DFT results

| Formula | Symmetry | Case | experiment | Functional | Result |
|---|---|---|---|---|---|
| beryllium iodide | Ibam, #72 | lithium on the beryllium site | - | r²SCAN+rVV10, against HSE06's band edges | trap depth of the deepest defect level, relative to the nearest band edge 1.28 eV; dopant acceptor level above the VBM 1.28 eV |
| Li2O | Fm-3m | - | density = 2.013 g/cm³ (298 K), cohesive energy = 275.99 kcal/mol (single crystal, 0 K) | r2SCAN | ρ 2.06 g/cm³; E$_{compound}$ − E$_{competing}$ phases -734 meV per atom; cohesive energy per atom 3.97 eV per atom |
| LuCdAsSe | Pnma, #62 | (011) slab | - | r²SCAN+rVV10 | surface energy per unit area 0.7 J m-2 |
| SrIrSi$_{4}$ | Pmma, #51 | (011) slab | - | PBEsol | surface energy per unit area 0.7 J m-2 |
| Cd$_{14}$TiTe$_{16}$ | P$\bar{4}$2m, #111 | (103) slab | - | r²SCAN+rVV10 | surface energy per unit area 0.4 J m-2 |
| Hf$_{2}$TaSi$_{2}$ | P4/mbm, #127 | (111) slab | - | PBEsol | surface energy per unit area 2.5 J m-2 |
| BaSnAs$_{2}$ | C2/c, #15 | start: r²SCAN | - | G0W0@r²SCAN | minimum direct gap from r²SCAN-based G₀W₀ 1.43 eV; minimum direct gap minus fundamental gap from G0W0 on top of r2SCAN 0.00 eV |
| KHf$_{2}$Au$_{3}$Ga$_{3}$ | P$\bar{6}$m2, #187 | - | - | r²SCAN+rVV10 | theoretical bandgap energy 0.0 eV |